Computed values

hybrid DFT (HSE06) run on m-ZrO2, S_O, charge +1, spin 1/2, on the O site with 3 Zr at a mean 2.09 Å, about C1 symmetry, nucleus: O with 4 Zr at 2.18 to 2.28 Å, 2.86 Å from the atom with the most spin (remark: this charge is never the stable one) finished: ¹⁷O Fermi contact term = -17.0 MHz, ¹⁷O anisotropic hfi parameter (A∥ − a)/2 = -7.15 MHz, ¹⁷O NQCC = -0.66 MHz, asymmetry parameter η = 0.26, Voronoi atomic spin population ρ = 0.047 electrons, N_s↑ − N_s↓ in the atom's PAW sphere = 0.002 electrons
DFT (r2SCAN) run on amorphous In-Ga-Zn oxide (In:Ga:Zn = 2:3:1), In atom (bonded to 5 O; to 4 O without the defect; 1.75 Å from the defect) at an O vacancy (charge +2; the missing O was bonded to 2 In and 1 Ga; nearest metals In at 1.7 Å, Ga at 2.1 Å, In at 2.5 Å, Ga at 2.8 Å and Zn at 3.0 Å) (remark: not checked against measurements; a learned potential made the glass; includes a lasting rearrangement of the glass; without the cell's charged background, about 0.2 eV higher per unit of positive charge; with the core hole its sign may differ) finished: initial-state contribution to the In 1s binding energy shift from the average over In atoms in the defect-free film = 0.70 eV, initial-state In 1s core-level shift (CLS) from the same atom's binding energy in the pristine structure = 0.73 eV
r2SCAN ΔSCF on r2SCAN+rVV10 geometries run on hydroxylated hexagonal La2O3(0001) (10.0 OH/nm²), surface O atom (bonded to H and 2 La; 0.1 Å above the adsorbate-free surface's top heavy atom) beside reacted HCOOH (split into CHO2 (on La) and H (on O)), coverage 0.83 per nm² (remark: its lab check passed, but had no case like this; one of several forms of this termination; the surface is metastable, as it has a lower form; the substrate's O line converged slowly; other products may be lower; a little less sure, as it converged slowly) finished: oxygen 1s core-electron binding energy shift (ΔCEBE) from the same level in the substrate = 2.00 eV, O 1s XPS shift due to final-state effects, measured from the substrate's own peak = 1.45 eV
DFT (r2SCAN) run on amorphous In-Ga-Zn oxide (In:Ga:Zn = 10:1:1), O atom (bonded to 1 In, 1 Ga and 1 Zn at 1.82 to 2.07 Å), defect-free, quenched sample 7 (remark: such values missed their lab check; a learned potential made the glass) finished: C_Q(¹⁷O) = 4.54 MHz, electric field gradient asymmetry parameter = 0.70
LAK on r2SCAN geometries run on non-crystalline Ga-Zn oxide of metal composition Ga:Zn = 1:2, O atom (bonded to 1 Ga and 3 Zn; 2.87 Å from the defect) at interstitial H (charge +1; as a hydroxyl; nearest metals Zn at 2.5 Å, Zn at 2.5 Å, Zn at 2.5 Å, Zn at 2.8 Å and Zn at 2.8 Å) (remark: such values missed their lab check; a learned potential made the glass) finished: C_Q(¹⁷O) = 2.32 MHz
LAK on r2SCAN geometries run on a-InGaZnO (In:Ga:Zn = 1:1:2), O atom (bonded to 1 In and 2 Zn; 2.53 Å from the defect) at an O vacancy (charge +2; the missing O was bonded to 2 In and 2 Zn; nearest metals Zn at 2.3 Å, In at 2.3 Å, In at 2.3 Å, Zn at 2.8 Å and Zn at 3.2 Å) (remark: such values missed their lab check; a learned potential made the glass) finished: C_Q(¹⁷O) = -3.70 MHz
PBEsol ΔSCF on r2SCAN+rVV10 geometries run on dried amorphous SiO2 surface with strained, exposed Si and a free OH density of 1.4 nm⁻², C atom (bonded to 3 H and C; one of 6 alike) of intact adsorbed SiH2(NHtBu)2, coverage 0.69 per nm² (remark: not checked against measurements; one small patch, and a learned potential made the glass; the surface is metastable, as it has a lower form) finished: core-level C 1s binding-energy shift (relative to C bonded to 3 H and C in gaseous SiH2(NHtBu)2) = 0.59 eV
CCSD(T)//ωB97X-D3(BJ) run on gas-phase dissociative ionization e⁻ + As(OEt)3 → As(OEt)2⁺ + OEt + 2 e⁻ (remark: not checked against measurements; a structure keeps a stray imaginary mode) finished: thermochemical threshold at 0 K = 10.16 eV